First-principles data

Q: What does r²SCAN give for Al₅PBi₂Sb₂ in I4̄m2?
A: The computed band gap is 0.7 eV.

Q: What does optPBE-vdW give for Ge₂Si₃C₇ in Amm2 (at 1 GPa)?
A: The computed band gap is 0.0 eV.

Q: What does PBEsol give for TiPt₂Al₅ in I4/mmm?
A: The density of states within about 0.2 eV of the Fermi level is 0.307 states/eV per atom.

Task: estimate the mBJ result for BaSrCl4 in P4/mmm.
Answer: computed band gap 7.1 eV

Task: estimate the rMS-RPBEl result for Si2CAs4 in Aea2 (remark: doubtful: it includes the strain energy of another functional's geometry).
Answer: formation energy 0.5 eV per atom

Task: estimate the r2SCAN+D3(BJ) result for CuCdGaS3 in Cm (P1 order with 57% unlike pairs).
Answer: hole mass (harmonic mean over directions) 0.421 m_e and energy relative to the Cm order 14.68 meV/atom

Task: estimate the HSE06 result for VSe in Cmcm.
Answer: computed band gap 2.3 eV

Task: estimate the PET-MAD-S 1.6 (machine-learned potential) result for Sr₂Mg₅Si₃ in P4mm.
Answer: formation energy -0.3 eV per atom

Q: What does LDA give for NaTaF₃ in Imma (remark: doubtful: it includes the strain energy of another functional's geometry)?
A: The formation energy is -2.2 eV per atom.

Q: What does GLLB-SC give for CdClI in P21/m (+3.6% uniaxial strain along [001])?
A: The electron effective mass is 0.37 electron masses.

Task: estimate the SCAN+rVV10 result for ScAsS4 in I-4.
Answer: volume 25 Å³ per atom

Task: estimate the HSE06+D3 result for C₁₀H₄N₂S₂ in P1̄ (-0.5% biaxial strain in the (010) plane).
Answer: lattice constant a 3.861 Å, lattice constant b 7.537 Å, lattice constant c 8.102 Å, density 1.553 g/cm³, mean distance to the nearest neighbour 1.235 Å and shortest distance from N to its first shell of neighbours 1.158 Å